Simulation summary

At the r2SCAN meta-GGA level, YbCuSb in No. 194 shows a volume of 22.3 A^3/atom.
At the r2SCAN+rVV10 level, Tl2Pb2Se3 in No. 166 shows a net spin moment of 0.00 μ_B/atom.
According to r2SCAN meta-GGA, KGdCu2As2 in No. 164 has a shear modulus μ of 35.7 GPa and a Young's modulus (Y) of 88 GPa.
At the r2SCAN+D4 level, (C2H6O)(Br2) in C2/c shows a net spin moment of 0.00 μ_B/atom.
At the r2SCAN+U level, Na3CuFe2O6 in No. 12 shows a maximum on-site magnetic moment of 4.02 μ_B, a spontaneous magnetization of 0.00 T and an energy of the lowest non-ferromagnetic order relative to the ferromagnetic state of -2 meV per magnetic atom.
According to r2SCAN+D4, WO2Cl2 in Pmc21 has a ρ of 4.01 g cm⁻³. In experiments on WO2Cl2 (phase not stated), the density is 4.67 g/cm³.
According to DFT (PBE), Na2Mo2O7 in P-31m has a net spin moment of 0.00 μ_B/atom.
At the r2SCAN+rVV10 level, AgBe2InTe4 in No. 82 shows a volume of 27.2 A^3/atom.
According to r2SCAN meta-GGA, Gd3Co7Ir2B6 in No. 65 has a volume of 11.5 A^3/atom.
According to HSEsol, NaAgCl3 in No. 9 has a volume of 24.1 A^3/atom.
At the r2SCAN meta-GGA level, MgOsSi in Pnma shows a shear modulus μ of 75 GPa and a Young's modulus (Y) of 196 GPa.
At the r2SCAN+rVV10 level, SrZnIn2Se4 in No. 36 shows a ρ of 5.35 g cm⁻³ and a cohesive energy per atom of 3.46 eV/atom.
At the r2SCAN meta-GGA level, MgVO3 in Cmcm shows a ρ of 4.07 g cm⁻³, a ΔE vs. competing phases of 100 meV per atom and a cohesive energy per atom of 5.70 eV/atom.
At the r2SCAN+U level, Li2CoInO4 in No. 12 shows an E_form of -1.81 eV/atom.
At the r2SCAN+D4 level, PCl4 in No. 4 shows an E_form of -0.80 eV/atom.
At the r2SCAN meta-GGA level, V2Al in No. 139 shows a volume of 14.1 A^3/atom.